crystal & symmetry & system & method & remark & result \\
\hline
Au3Sb2 & P21/c & neutral Sb vacancy, 30-atom cell & WC & - & density of states within about 0.4 eV of the Fermi level 0.386 states/eV per atom \\
H2MoO3Cl2 & Pmn21 & Nb substituting for Mo, 1 in 4 & rev-vdW-DF2 & - & lattice constant a 9.077 Å; lattice constant b 3.886 Å; lattice constant c 6.918 Å; mean distance from the doped site to its 2 nearest neighbours 1.834 Å; change in volume per atom 0.213 % \\
In$_{3}$Pd$_{7}$ & C2/m, no. 12 & - & r²SCAN & - & energy of formation -0.54 eV/atom \\
Ca$_{2}$GeS$_{4}$ & P2$_{1}$, no. 4 & v$_{\mathrm{S}}^{0}$ (site 1 of 4), 28-atom supercell, referenced to the pure elements & PBEsol+D3 & doubtful: it includes the strain energy of another functional's geometry & defect formation energy 2.32 eV \\
Mg$_{3}$Pt$_{7}$ & - & (100)-oriented film, ≈14-Å-thick layer, film plane {110} in the underlying cubic frame, outermost Mg exchanged for In & GGA-PBEsol & - & work function 4.56 eV \\
LaRhAsO & P4/nmm & - & MACE-MPA-0 (machine-learned potential) & - & bulk modulus 97 GPa \\
(110)-oriented GeHgSe surface & Pmn2$_{1}$, no. 31 & film 16.6 angstroms in thickness & LDA & doubtful & work function 4.80 eV \\
RhAuGa3 & C2/m & - & GGA-PBEsol & - & elastic Debye temperature 233.1 K \\